Hf2WAu intermetallic [Cmmm, no. 65] by SOGGA -> computed band gap 0.0 eV
La3YSc4Sb4 (lanthanum yttrium scandium antimonide) [I4mm, no. 107], applied [001]–[100] shear of +1.8% by HSE06 -> computed band gap 0.0 eV
tricopper arsenide [Pm-3m, no. 221] by WC -> computed band gap 0.7 eV
Fe4Ir intermetallic [I4/m, no. 87], uniaxial strain ∥ [110]: +3% by HSE06 -> computed band gap 0.0 eV
ordered Mg0.4Zn0.6S0.2Te0.8 [R3m, no. 160], biaxially strained by +1.5% in the (11-20) plane, cell otherwise fixed by rev-vdW-DF2 -> computed band gap 0.9 eV
FrRbCu2Te2 (francium rubidium copper telluride) [C2/m, no. 12] by SCAN+rVV10 -> computed band gap 0.6 eV
ordered In0.5Al0.5Sb [P-4m2, no. 115], (001) plane strained biaxially by -0.8% by LDA (VWN) -> computed band gap 0.3 eV
TiCoPtGa intermetallic [I-4m2, no. 119], under an applied pressure of 2 GPa by TM -> computed band gap 0.0 eV